Simulation summary

PBE gives a (001)-oriented surface of B1 lead sulfide (film 9.0 angstroms in thickness) a CBM depth below vacuum of 3.52 eV. Experimentally, PbS (Fm-3m) has an electron affinity of 4.6 eV (300 K).
PBE gives Pb substituting for Ag in Mg2PdAg (space group P4/mmm) (1 in 8) a density of electronic states g(E) within roughly 0.4 eV on either side of the Fermi level of 0.329 states/eV per atom.
PBE+D4 gives a sheet of AlIn7Ga4Te2Se10 (remark: doubtful: it includes the strain energy of another functional's geometry) a heat of formation of -0.38 eV/atom.
PW91 gives a (10-10)-oriented surface of hcp palladium (space group P6_3/mmc) (film 18.8 angstroms in thickness) a density of electronic states g(E) within roughly 0.2 eV on either side of the Fermi level of 2.205 states/eV per atom.
r²SCAN predicts that a film, in (111) orientation, of CdF2 (cadmium fluoride) (thickness ≈ 10 Å) has a CBM depth below vacuum of 4.58 eV.
HSEsol gives a freestanding sheet of CoCl2 (cobalt chloride) (space group P-3m1) (N = 2 layers) an ionization potential of 8.00 eV.
PET-OMat-S (machine-learned potential) gives Al_In^{0} in AlIn3P4 (space group P-43m) (32-atom supercell, elemental reference states) a defect formation energy of -0.73 eV.
PET-OMat-S (machine-learned potential) gives V_As^{0} (site 2 of 4) in GaAl4PAs4 (space group R3m) (40-atom supercell, elemental reference states) a defect formation energy of 3.02 eV.
PBE+D3(BJ) predicts that a freestanding sheet of β-hafnium nitride iodide (N = 2 layers) has a CBM depth below vacuum of 4.00 eV.
PBE predicts that a sheet of Ge3Si3P4As2 (remark: doubtful) has a CBM depth below vacuum of 3.98 eV.
PBEsol predicts that GaBP2 (space group P3m1) (remark: without LO-TO splitting) has a highest-frequency Γ mode without LO–TO splitting of 707 cm-1.
r2SCAN+rVV10 gives Ga2Te2S (space group Cc) a Debye temperature (elastic) of 192.9 K.